Computed values

r²SCAN predicts that the BiZnSrH (112̄0) surface (space group P3m1, #156) (film 6.7 angstroms in thickness) has an electron affinity χ of 2.8 eV.
rVV10 predicts that an ultrathin sheet of Pd₂GeO₆ (space group C2/m, #12) (1 monolayer) (remark: doubtful) has a harmonic average of the effective mass of holes over crystal directions of 3.152 m_0.
r²SCAN gives the zinc-blende CdSe (1 1 0) surface (space group F4̄3m, #216) (film 10.8 angstroms in thickness) a mean NN distance of 2.617 Å, a slab thickness between the outermost nuclei of 9.046 Å and a minimum nearest-neighbour distance of 2.587 Å.
PBEsol gives the (001) surface of WRh2 (space group I41/amd) (22.9 Å film) a DOS within ~0.2 eV of EF of 0.775 states/eV per atom.
PBEsol predicts that a (10-10) film of Mo2Zn (about 12 Å thick ({211} on the underlying cubic axes), with Nb for the outermost Mo) has a total magnetic moment per atom of 0.0 Bohr magnetons per atom.
SOGGA predicts that Iᵢ⁰ in PbScIO₆ (space group P312, #149) (relative to the pure elements, supercell of 27 atoms) (remark: doubtful: it includes the strain energy of another functional's geometry) has a defect formation enthalpy ΔHf of 2.6 eV.
HSE12s predicts that antiperovskite ZnNi₃C has a DOS within ~0.4 eV of EF of 0.509 states/eV per atom.
LDA gives a neutral Te-on-Sb antisite in La6Sb2AsTe3 (space group P-1) (36-atom cell) a DOS within ~0.4 eV of EF of 0.422 states/eV per atom.